1. manganese tin oxide Mn2Sn2O5 (P-1): r²SCAN+U+rVV10 formation energy from the elements -1.84 eV atom⁻¹